- tetragonal zircon BiVO4 in I4_1/amd, tetragonal, Co(Bi) center, x_Co = 25%: DD-r2SCANH theoretical widest gap near the Fermi level 2.886 eV, theoretical gap between filled and empty levels 2.886 eV, net spin moment of the cell 4 μB, largest spin moment on one atom 3.059 μB
- Cd4Hg3Te7 in C2, Se substituting for Te (site 5 of 7), 1 in 14: HSE06 theoretical widest gap near the Fermi level 0.688 eV, theoretical gap between filled and empty levels 0.688 eV
- cubic AlN in F-43m, cubic: BEEF-vdW theoretical widest gap near the Fermi level 3.562 eV, theoretical gap between filled and empty levels 3.562 eV; vs experiment: band gap = 5.34 eV (zinc blende, indirect)
- Ga3SiCN3 in Pm: HSE06 theoretical widest gap near the Fermi level 3.882 eV, theoretical gap between filled and empty levels 3.882 eV
- BaPbZr2O6 in Cm, monoclinic: HSE06 theoretical widest gap near the Fermi level 4.941 eV, theoretical gap between filled and empty levels 4.941 eV
- CsVSe3 in C222_1, orthorhombic, neutral native vanadium interstitial, 40-atom host supercell: TPSSh (remark: doubtful) theoretical widest gap near the Fermi level 0.372 eV, theoretical gap between filled and empty levels 0.372 eV, net spin moment of the cell 3 μB, largest spin moment on one atom 0.884 μB
- Cd2Hg2SeTe3 in Amm2, orthorhombic, neutral Se(Hg) center, 32-atom host supercell: HLE17 theoretical widest gap near the Fermi level 0.735 eV, theoretical gap between filled and empty levels 0.735 eV
- Al4Sb3P in P-43m, cubic, Te(Sb) center, 1 out of 24: HSE06 theoretical widest gap near the Fermi level 1.412 eV, theoretical gap between filled and empty levels 0.000 eV
- GaAl4B3N8 in Cm, monoclinic, neutral Ga(Al) center (site 4 of 4), 32-atom host supercell: EV93 theoretical widest gap near the Fermi level 4.370 eV, theoretical gap between filled and empty levels 4.370 eV
- GeS2 in I-42d, tetragonal, Al(Ge) center, x_Al = 25%: rMGGAC theoretical widest gap near the Fermi level 3.034 eV, theoretical gap between filled and empty levels 0.000 eV; vs experiment: undoped GeS2 (phase not stated): band gap = 3.4 eV
- PtBr2I2 in C2/m, monoclinic, S(Br) center, 1 out of 10: HSE06+D3(BJ) theoretical widest gap near the Fermi level 0.681 eV, theoretical gap between filled and empty levels 0.681 eV, net spin moment of the cell 1 μB, largest spin moment on one atom 0.611 μB
- Rb2NaHoF6 in I4/m, tetragonal, Y(Ho) center, 1 out of 4: HSE06 theoretical widest gap near the Fermi level 7.645 eV, theoretical gap between filled and empty levels 7.645 eV, net spin moment of the cell 12 μB, largest spin moment on one atom 3.928 μB